Calculations on an ordered monolayer of the thiol C11H24OS (R-SH → RS* + H*, R = 11-hydroxyundecyl, H* on a surface anion) on HfO₂(001) (monoclinic, clean surface) with BEEF-vdW on rev-vdW-DF2 geometries (remark: this kind of calculation missed its lab check; at one density or more, includes a rearrangement of the surface) yield a surface coverage giving the lowest energy per molecule, out of 2.53 and 3.79 of 2.53 molecules/nm². With rev-vdW-DF2, we obtain for an ordered monolayer of the phosphonic acid C11H25O3P (R-PO(OH)2 → RPO3H* + ½ H2, R = undecyl) on bare Ru(0001) substrate (remark: this kind of calculation missed its lab check) a coverage Γ of lowest E per molecule (tested at 3.17, 3.97 and 4.54) of 4.54 molecules/nm². Calculations on an ordered monolayer of the thiol C6H6S (R-SH → RS* + ½ H2, R = phenyl) on bare W(110) substrate with r2SCAN+rVV10 on rev-vdW-DF2 geometries (remark: this kind of calculation missed its lab check) yield a coverage Γ of lowest E per molecule (tested at 3.54, 4.04 and 4.72) of 3.54 molecules/nm². With rev-vdW-DF2, we obtain for an ordered monolayer of the phosphonic acid C6H7O3P (R-PO(OH)2 → RPO3H* + ½ H2, R = phenyl) on clean TiN(100) surface (remark: this kind of calculation missed its lab check) a coverage Γ of lowest E per molecule (tested at 3.2, 3.74 and 4.48) of 3.74 molecules/nm². With optB88-vdW on rev-vdW-DF2 geometries, we obtain for an ordered monolayer of the thiol C8H18S (R-SH → RS* + H*, R = octyl, H* on a surface anion) on clean Cu₂O(111) surface (remark: this kind of calculation missed its lab check; a non-stoichiometric surface may be more stable; at one density or more, the molecules pull a cation off the surface, and may etch it; at one density or more, includes a rearrangement of the surface) a surface coverage giving the lowest energy per molecule, out of 3.23 and 4.84 of 3.23 molecules/nm². With optB88-vdW on rev-vdW-DF2 geometries, we obtain for an ordered monolayer of the phosphonic acid C8H19O3P (R-PO(OH)2 → RPO3H* + ½ H2, R = octyl) on bare Ta(110) (remark: this kind of calculation missed its lab check) a coverage Γ of lowest E per molecule (tested at 3.72, 4.35 and 5.21) of 4.35 molecules/nm². With optB88-vdW on rev-vdW-DF2 geometries, we obtain for an ordered monolayer of the thiol C12H23F3S (R-SH → RS* + ½ H2, R = 12,12,12-trifluorododecyl) on bare Co(0001) substrate (remark: this kind of calculation missed its lab check) a coverage Γ of lowest E per molecule (tested at 3.17, 3.81 and 4.76) of 3.17 molecules/nm². With optB88-vdW on rev-vdW-DF2 geometries, we obtain for an ordered monolayer of the thiol C8H18S (R-SH → RS* + ½ H2, R = octyl) on bare Mo(110) substrate (remark: this kind of calculation missed its lab check) a coverage Γ of lowest E per molecule (tested at 3.58, 4.09 and 4.77) of 3.58 molecules/nm². With BEEF-vdW on rev-vdW-DF2 geometries, we obtain for an ordered monolayer of the phosphonic acid C6H7O3P (R-PO(OH)2 → RPO3* + H2, R = phenyl) on bare Cu(100) (remark: this kind of calculation missed its lab check) a coverage Γ of lowest E per molecule (tested at 3.94, 4.51 and 5.26) of 3.94 molecules/nm². Calculations on an ordered monolayer of the silanetriol C18H40O3Si (O-H* + R-Si(OH)3 → O-Si(OH)2R* + H2O, R = octadecyl) on hydroxylated α-Al2O3(0001), with 15.3 bridging OH per nm² with rev-vdW-DF2 (remark: this kind of calculation missed its lab check; the silanes aren't cross-linked) yield a surface coverage giving the lowest energy per molecule, out of 3.41 and 5.11 of 3.41 molecules/nm². Calculations on an ordered monolayer of the alkene C4H8 (Si-H* + R-CH=CH2 → Si-CH2CH2R*, R = ethyl) on Si(111), with one H on each top Si atom with r2SCAN+rVV10 on rev-vdW-DF2 geometries (remark: this kind of calculation missed its lab check) yield a coverage Γ of lowest E per molecule (tested at 3.13, 3.91 and 5.21) of 3.91 molecules/nm². Calculations on an ordered monolayer of the thiol C10H5F17S (R-SH → RS* + H*, R = 1H,1H,2H,2H-perfluorodecyl, H* on a surface anion) on WO₃(001) (monoclinic, clean surface) with rev-vdW-DF2 (remark: this kind of calculation missed its lab check; at one density or more, protons moved, so the layer isn't quite the equation's product) yield a surface coverage giving the lowest energy per molecule, out of 1.84 and 3.69 of 1.84 molecules/nm². With r2SCAN+rVV10 on rev-vdW-DF2 geometries, we obtain for an ordered monolayer of the thiol C2H6S (R-SH → RS* + ½ H2, R = ethyl) on bare Ag(111) substrate (remark: this kind of calculation missed its lab check; without the metal adatoms that real thiolates bind) a coverage Γ of lowest E per molecule (tested at 3.97, 4.63 and 5.56) of 4.63 molecules/nm². With r2SCAN+rVV10 on rev-vdW-DF2 geometries, we obtain for an ordered monolayer of the phosphonic acid C11H25O4P (R-PO(OH)2 → RPO3H* + H*, R = 11-hydroxyundecyl, H* on a surface anion) on anatase-type TiO₂ with a clean exposed (101) plane (remark: this kind of calculation missed its lab check; at one density or more, protons moved, so the layer isn't quite the equation's product) a coverage Γ of lowest E per molecule (tested at 2.58, 3.45 and 5.17) of 2.58 molecules/nm².